When NiTc₃ (Pm-3m) is calculated with DFT (r2SCAN), the electronic density of states near the Fermi level (within about 0.4 eV) is 0.829 states/eV per atom and the mixing energy relative to Tc and Ni in the Fm-3m structure is -52.48 meV per atom.
When the point defect Sb_P⁰ (site 2 of 2) in Ga₃P₂Sb (P3m1) (periodic cell with 24 atoms) is calculated with DFT (PBE), the electronic density of states near the Fermi level (within about 0.4 eV) is 0.052 states/eV per atom.
We ran r2SCAN+D3(BJ) on the point defect Br_Te (site 2 of 3) in ordered PtTe₁.₇₅S₀.₂₅ (P3) (substitution level 1/21) and found that its electronic density of states near the Fermi level (within about 0.4 eV) is 0.368 states/eV per atom.
When ordered PtS₀.₅SeTe₀.₅ (Pm) is calculated with PBE+D3(BJ), the electronic density of states near the Fermi level (within about 0.4 eV) is 0.293 states/eV per atom.